Crystal; Case; Theory; Remark; Result
fluorinated α-Al₂O₃ (0001) surface with an F coverage of 15.3 nm⁻²; ligand transfer F* + CCl4 → Cl* + CFCl3, which hands Cl to a top Al atom (originally bonded to 3 O and 3 F), in-plane supercell area: 1.37 nm2; rev-vdW-DF2//r²SCAN+rVV10; "not checked against measurements; a surface atom is also pulled from its site"; reaction energy (from the separated reactants to the adsorbed products, before desorption) 2.05 eV
the reaction Al(C2H5)3* + RuF5* → Al(C2H5)3F* + RuF4* on Al-terminated RuAl(100); -; RPBE//rev-vdW-DF2; this method puts whole depositions too far uphill; reaction energy (each species adsorbed separately) -2.12 eV
Ru(0001), with a quarter layer of O in hcp hollows (2×2); "reaction BuSH → SBu* + H* (by S-H scission, on the surface's metal atoms; BuSH = butanethiol), 1.01 nm² cell"; r²SCAN+rVV10; not checked against measurements; reaction energy (from the separated reactants to the adsorbed products, with the surface annealed) -2.57 eV
aminated m-HfO₂(001) (3.8 bridging NH₂/nm², 3.8 bridging OH/nm²); etch step *Hf + *NH2 + HF(g) + HF(g) → *Hf-F + HF(g) + NH3(g) (HF turning NH2 into NH3, with a second HF as the proton's relay), in-plane supercell area: 1.06 nm2; HSE06-D3(BJ)//r²SCAN+rVV10; "not checked against measurements; the surface is metastable, as it has a lower form"; "reaction energy (from the separated reactants to the separated products) -0.21 eV; reaction energy (from the separated reactants to the separated products, at the best site found) -0.94 eV"
clean molybdenum (110) surface; "reaction C5H13O2Si* + H2O → C5H14O2Si + OH* at a full inhibitor layer of trimethoxy(propyl)silane (bound by Si(nPr)(OMe)3 → SiC5H13O2* + CH2O* + ½ H2; 2.0 per nm²), 1.54 nm² periodic slab model"; optB88-vdW//r²SCAN+rVV10; "r2SCAN+rVV10 missed its lab check on layers' densities and losses; other bonds change too"; "reaction energy (from the separated reactants to the adsorbed products) -0.72 eV; reaction energy (from the separated reactants to the separated products) 0.68 eV; desorption energy of the gaseous product 1.40 eV"
dissociation of adsorbed CH₂CHC(O)CHCHC into adsorbed CH₂CHC(O)CHCC and H on Rh(211); -; rev-vdW-DF2; not checked against measurements; reaction energy (each species adsorbed separately) 0.11 eV
*Ti(NH)Br → *TiNBr + *H on the N/Ti-terminated TiN(100) facet; -; r²SCAN+rVV10//rev-vdW-DF2; this method puts whole depositions too far uphill; reaction energy (each species adsorbed separately) 0.78 eV
dissociation of adsorbed SiHF₃ into adsorbed SiF₃ and H on W(110); -; optB88-vdW//rev-vdW-DF2; not checked against measurements; reaction energy (each species adsorbed separately) -1.51 eV
dissociation of SiBrCl₃* into SiCl₃* and Br* on the Si-terminated TiSi(210) surface (lattice parameters b < c < a); -; RPBE//rev-vdW-DF2; not checked against measurements; reaction energy (each species adsorbed separately) -1.25 eV
amorphous Si₃N₄ surface with 4.3 NH₂ nm⁻² and 4.3 NH nm⁻²; reaction N-H* + SiMe3(NEt2) → N-SiMe3* + HNEt2 (SiMe3(NEt2) = (diethylamino)trimethylsilane), 1.16 nm² periodic slab model; r²SCAN+rVV10; "not checked against measurements; its edge-sharing tetrahedra may be unusually reactive; one patch of a glass that a learned potential made; the slab has a lower form"; "reaction energy (from the separated reactants to the adsorbed products) -0.98 eV; reaction energy (from the separated reactants to the separated products) -0.35 eV; reaction energy (from the separated reactants to the separated products, with the surface annealed) -0.50 eV; desorption energy of the gaseous product 0.63 eV"
CNH(a) → NH(a) + C(a) on RuSi(110) (CsCl prototype, Ru/Si termination); -; optB88-vdW//rev-vdW-DF2; not checked against measurements; reaction energy (each species adsorbed separately) 0.16 eV
amorphous MoO3 with 4.1 OH per nm² (a model of molybdenum's native oxide); "reaction [C4H9S]* + MoCl5 → Cl* + [C4H9S]MoCl4 at a full inhibitor layer of butanethiol (bound by BuSH + OH* → C4H9S* + H2O; 4.1 per nm²), 1.46 nm² cell"; optB88-vdW//r²SCAN+rVV10; "not checked against measurements; one patch of a glass that a learned potential made"; reaction energy (from the separated reactants to the separated products) -0.12 eV
Al–amidinate cleavage in adsorbed [MeC(NMe)2]AlCl yielding surface-bound AlCl and MeC(NMe)2 fragments on Al/Ir-terminated IrAl(110); Me-amd: N,N'-dimethylacetamidinate; RPBE//rev-vdW-DF2; this method puts whole depositions too far uphill; reaction energy (each species adsorbed separately) -0.05 eV
the reaction BN* → B* + N* on Al/Ni-terminated NiAl(110); -; r²SCAN+rVV10//rev-vdW-DF2; not checked against measurements; reaction energy (each species adsorbed separately) 0.63 eV
non-crystalline SiC hydrogenated to 42 at.% H (cell formula Si₄₀C₄₄H₆₀); reaction Si-CH3 + H2 → Si-H + CH4 of one molecule with one Si-CH3 bond, for cleavage of one typical Si–C bond of length 1.86 Å, Si center bound to 4 C, departing C bound to 3 H and 1 Si, angles at C of 107°, 113° and 114° to the bond; rev-vdW-DF2 on r²SCAN+rVV10 geometries; "the same calculation in r2SCAN+rVV10 missed its lab check on reaction energies; the glass is a bond-switching model"; reaction energy (from the free gas and the empty glass, with the by-product removed to the gas, negative if favourable) -0.21 eV
SiHCl₃(ads) → SiCl₃(ads) + H(ads) on TiSi₂(111) (C54 phase, Si termination, Si precoverage 8.8 nm⁻²); periodic surface cell of 1.36 square nanometres; optB88-vdW//rev-vdW-DF2; not checked against measurements; reaction energy (each species adsorbed separately) -0.53 eV
reaction CH3* → CH2* + H* on Al-terminated θ-CuAl2(001) precovered with 8.2 CH3 per nm²; periodic surface cell of 1.46 square nanometres; RPBE//rev-vdW-DF2; "not checked against measurements; the surface itself rearranges; the layer rearranges into a higher form than its reference, and a lower one may exist"; reaction energy (each species adsorbed separately) 0.22 eV
phosphosilicate glass with one P to eight Si (modelled as Si32P4O74); reaction Si-O + H2O → Si-OH + H-O of one molecule with one Si-O bond, at one 1.62 Å bond picked for a low transition state, with the attacked Si bonded to 4 O, and the leaving O to 2 Si at an angle of 132° to the bond; PBE0-D3(BJ) on r²SCAN+rVV10 geometries; "the same calculation in r2SCAN+rVV10 missed its lab check on reaction energies; the glass is a bond-switching model"; reaction energy (from the free gas and the empty glass, negative if favourable) -0.32 eV
glassy Ta₃N₅; reaction Ta-N + HF → Ta-F + H-N of one molecule with one Ta-N bond, site-averaged over 3 representative bonds; PBE0-D3(BJ) on r²SCAN+rVV10 geometries; "the same calculation in r2SCAN+rVV10 missed its lab check on reaction energies; a learned potential made the glass; the search is unsure in glasses with a metal; many such bonds gave no path; at some sites the attacked bond doesn't fully break; at some sites the search may have missed a lower form"; reaction energy (from the free gas and the empty glass, negative if favourable) -0.02 eV
the reaction RhF6* + AlI2* → RhF5* + AlFI2* on Al/Rh-terminated RhAl(110); -; RPBE//rev-vdW-DF2; "this method puts whole depositions too far uphill; a pose with a barely broken bond is lower; a bond is so stretched that an adsorbate may be little more than its pieces"; reaction energy (each species adsorbed separately) -4.21 eV
clean copper (111) surface; "reaction C4H10N* + H2O → BuNH2 + OH* at a full inhibitor layer of butylamine (bound by BuNH2 → C4H10N* + ½ H2; 6.1 per nm²), 1.48 nm² periodic slab model"; rev-vdW-DF2//r²SCAN+rVV10; r2SCAN+rVV10 missed its lab check on layers' densities and losses; "reaction energy (from the separated reactants to the adsorbed products) -0.26 eV; reaction energy (from the separated reactants to the separated products) 0.31 eV; desorption energy of the gaseous product 0.56 eV"
hydrogenated a-SiCN containing 39 atom % H (Si₃₆N₂₂C₂₈H₅₄ supercell); reaction Si-C + H2O → Si-OH + H-C of one molecule with one Si-C bond, local environment of one typical 1.85 Å bond: 1 H, 1 N and 2 C around the attacked Si, 1 H and 3 Si around the departing C, with angles of 106°, 110° and 116° to the bond at the latter; PBE0-D3(BJ) on r²SCAN+rVV10 geometries; "the same calculation in r2SCAN+rVV10 missed its lab check on reaction energies; the glass is a bond-switching model"; reaction energy (from the free gas and the empty glass, negative if favourable) 0.49 eV
SiHCl* ⟶ SiCl* + H* at the Si-terminated (011) facet of PtSi (lattice constants b < a < c); -; optB88-vdW//rev-vdW-DF2; not checked against measurements; reaction energy (each species adsorbed separately) -0.42 eV
the reaction Ta(NH3)F3* → Ta(NH2)F3* + H* on N-terminated ε-TaN(10-11); -; optB88-vdW//rev-vdW-DF2; this method puts whole depositions too far uphill; reaction energy (each species adsorbed separately) -1.62 eV